Within AM05+U, willemite-type GeO4Zn2 is found to have a calculated band gap of 2.49 eV. Experimentally, GeO4Zn2 (R-3) has a band gap of 4.68 eV. Within MS1, Hf6GaBi2 (space group P-62m) is found to have a volume of 21.6 Å³/atom. Within HSE, a neutral Sc-on-Zn antisite in Sc2NbZn (space group P4/mmm) (32-atom cell) is found to have a density of states within about 0.4 eV of the Fermi level of 0.677 states/eV per atom. Within GGA-PBEsol, a neutral zinc vacancy defect (site 1 of 2) in ordered Mg0.25Cd0.5Zn0.25O (space group Cm, monoclinic) (simulation box of 32 atoms) is found to have a calculated widest gap near the Fermi level of 0.542 eV and a calculated gap between filled and empty levels of 0.000 eV.